Ni3Al2TiO8 in Pmc21 by PBE+U => lattice parameter a 3.082 Å, cell length b 9.468 Å, c 10.11 Å
Ca3Ce3CdPb in R-3m by MACE-MPA-0 (machine-learned potential) => bulk modulus K 30 GPa
ordered AlP$_{0.25}$As$_{0.375}$Sb$_{0.375}$ in P3m1, No. 156, uniaxial strain ε = -2.4% along [0001] by PET-MAD-S 1.6 (machine-learned potential) => mean atomic volume 24.3 Å3/atom
Mg2OsH6 in Fm-3m, +2% biaxial strain in the (111) plane, other dimensions held by DFT-r2SCAN => theoretical smallest valence-to-conduction band gap at the same k-point 3.718 eV
ordered W$_{0.5}$Mo$_{0.5}$Se$_2$ in P$\bar{6}$m2, No. 187, -1.2% (0001) biaxial strain by rev-vdW-DF2 => CBM effective mass 0.51 m0
calcite-type TiBO3 in R-3c by PW91 => D(E) averaged from about 0.2 eV below to about 0.2 eV above E$_F$ 0.613 states/eV per atom, spin polarization near the Fermi level 100 %, largest atomic spin magnetic moment 0.929 Bohr magnetons
MoRe in Cmm2, No. 35, at p = 6 GPa by DFT-PBEsol => D(E) averaged from about 0.2 eV below to about 0.2 eV above E$_F$ 0.897 states/eV per atom
Sn$_4$PtSe$_{10}$ in P$\bar{3}$m1, No. 164, uniaxial strain ε = +3% along [11$\bar{2}$0] by r2SCAN+rVV10 => lattice parameter a 3.816 Å, c 29.81 Å, density 6.334 g cm⁻³, mean nearest-neighbour (NN) spacing 2.662 Å, shortest bond length from Pt to its first coordination sphere 2.527 Å, longest Pt bond length in the first coordination shell 2.554 Å
Bi$_2$Sb$_2$P$_3$Cl$_3$ in Cm, No. 8 by PET-OMAD-S (machine-learned potential) => formation energy -0.05 eV per atom
Ba$_2$NbTiO$_6$ in P4/mmm, No. 123, [100]–[001] shear strain: +6.75% by DFT-r2SCAN => D(E) averaged from about 0.2 eV below to about 0.2 eV above E$_F$ 0.232 states/eV per atom, E$_{strained}$ − E$_{unstrained}$ 20.40 meV atom⁻¹, shear stress component 7.319 GPa
Mg14HfSn in Amm2 by DFT-PBE => mean atomic volume 22.6 Å3/atom
NbWO$_5$ in Amm2, No. 38, -1.2% (001) biaxial strain by DFT-PBEsol => longest Nb bond length in the first coordination shell 1.987 Å, relative change in the (001) interplanar spacing 1.056 %
HfIr$_2$NiSi$_4$ in Pm, No. 6, +1.6% (010) biaxial strain by PET-MAD-S 1.6 (machine-learned potential) => mean atomic volume 14.7 Å3/atom
TaNb$_2$N$_3$ in Amm2, No. 38 by MACE-MPA-0 (machine-learned potential) => formation energy -1.10 eV per atom
ordered Mg$_{0.5}$Cd$_{0.5}$Ni$_2$O$_4$ in I$\bar{4}$m2, No. 119 by DFT-PBE => D(E) averaged from about 0.4 eV below to about 0.4 eV above E$_F$ 0.468 states/eV per atom, spin polarization near the Fermi level 83.40 %, largest atomic spin magnetic moment 0.768 Bohr magnetons
L10 MnGa by DFT-PBEsol (remark: doubtful: it includes the strain energy of another functional's geometry) => formation energy -0.12 eV per atom